DFT results

With vdW-DF, we obtain for a free-standing 2D crystal of V2BaF12 (space group P1) (2 layers) an ionization potential (IP) of 9.97 eV.
Calculations on a free-standing 2D crystal of CuPdBr6 (space group C2/m) (1 layer) with r2SCAN+rVV10 yield an ionization potential (IP) of 6.55 eV.
With r2SCAN+D3(BJ), we obtain for a sheet of Mo2S2SeTe (space group Pm) (1 layer) (remark: doubtful) an ionization potential (IP) of 5.26 eV.
Calculations on the (101) surface plane of scheelite lutetium orthovanadate (13.5 Å film) with r2SCAN+rVV10 yield an ionization potential (IP) of 6.34 eV.
With MVS, we obtain for the (11-20) surface plane of Cu2MgSe2 (space group R-3m) (11.7 Å film) an ionization potential (IP) of 5.17 eV.
With PBEsol, we obtain for the (100) surface plane of MgBa2As2 (space group Cmc21) (9.1 Å film) an ionization potential (IP) of 3.29 eV.
Calculations on a free-standing 2D crystal of WSTe with LDA yield an ionization potential (IP) of 5.25 eV.
Calculations on the (100) surface plane of silver thiogallate (space group Pmn21) (7.8 Å film) with vdW-DF3-opt1 yield an ionization potential (IP) of 5.89 eV.
With HSE06, we obtain for the (10-10) surface plane of AlSiO3 (space group P-31m) (4.1 Å film) an ionization potential (IP) of 6.45 eV.
Calculations on a free-standing 2D crystal of ScSCl (space group Pmmn) (2 layers) with rev-vdW-DF2 yield an ionization potential (IP) of 6.88 eV.
With r2SCAN+D3(BJ), we obtain for the (11-20) surface of 2H-YCuO2 (space group P63/mmc) (8.8 Å film) an ionization potential (IP) of 3.84 eV.
Calculations on a (11-20) film of BaMoF6 (about 11 Å thick (on the ordered crystal's own axes), with H for the outermost F) with HISS yield an ionization potential (IP) of 7.26 eV.
With PBEsol, we obtain for the (010) surface of In5N2AsSb2 (space group Cm) (4.0 Å film) an ionization potential (IP) of 5.10 eV.
With LDA, we obtain for the (110) surface plane of Ga2NP (space group Pmc21) (9.1 Å film) an ionization potential (IP) of 5.56 eV.
Calculations on the (110) surface plane of ordered PbS0.6Se0.4 (space group I4/mmm) (9.0 Å film) with PBEsol yield an ionization potential (IP) of 4.41 eV.
With HSE06, we obtain for the (010) surface plane of Cd6SSe5 (space group Cmmm) (16.8 Å film) an ionization potential (IP) of 5.46 eV.
With PBEsol, we obtain for the (111) surface plane of ReTl2Cl6 (space group Fm-3m) (5.6 Å film) (remark: not the ground state) an ionization potential (IP) of 5.59 eV.
Calculations on the (11-20) surface of Pb4CdSTe4 (space group R-3m) (6.6 Å film) with r2SCAN+rVV10 yield an ionization potential (IP) of 4.74 eV.
With HSE12, we obtain for the (100) surface plane of aluminum arsenate (space group Cmmm) (6.0 Å film) an ionization potential (IP) of 9.38 eV.
With r²SCAN, we obtain for a free-standing 2D crystal of ordered Hf0.6Zr0.4Se2 an ionization potential (IP) of 5.80 eV.
With SOGGA, we obtain for the (100) surface of beta-RbCrCl3 (space group C2/m) (12.0 Å film) (remark: not the ground state) an ionization potential (IP) of 3.38 eV.
Calculations on the (010) surface plane of Cs2NH5 (space group Cm) (8.8 Å film) with PBEsol yield an ionization potential (IP) of 3.22 eV.
Calculations on the (100) surface plane of CuYO3 (space group Pnma) (12.4 Å film) with r²SCAN yield an ionization potential (IP) of 6.08 eV.
Calculations on the (010) surface plane of TaMg2N3 (space group C2/m) (9.2 Å film) with PBEsol yield an ionization potential (IP) of 4.62 eV.
Calculations on the (100) surface plane of ordered In0.2Al0.8Sb (space group I-4m2) (6.6 Å film) with MGGAC yield an ionization potential (IP) of 5.39 eV.
With r²SCAN, we obtain for the (010) surface plane of SrCF (space group C2/m) (6.1 Å film) an ionization potential (IP) of 4.51 eV.
With r²SCAN, we obtain for the (110) surface plane of antifluorite magnesium germanide (13.5 Å film) an ionization potential (IP) of 3.98 eV.
With r2SCAN+D3(BJ)-ATM+SOC, we obtain for the (001) surface plane of WMg3N3 (space group Cmcm) (4.4 Å film) an ionization potential (IP) of 2.95 eV.
Calculations on the (010) surface plane of Zn2SnMgO4 (space group Cm) (8.4 Å film) with HSE12 (remark: doubtful: the cells may differ in a second way, such as a distortion that only some of them made, so their differences needn't come from the stated change) yield an ionization potential (IP) of 4.70 eV.
With HSE06, we obtain for the (11-20) surface plane of Hg2Cd3STe4 (space group R3m) (6.8 Å film) an ionization potential (IP) of 5.67 eV.
Calculations on a neutral Mn-on-Ca antisite (Mn_Ca) in a sheet of MnCa2Br6 (27-atom cell) with PBEsol yield an ionization potential (IP) of 6.13 eV.
Calculations on the (001) surface plane of K2SCl6 (space group C2/m) (11.1 Å film) with r2SCAN+D3(BJ) yield an ionization potential (IP) of 6.59 eV.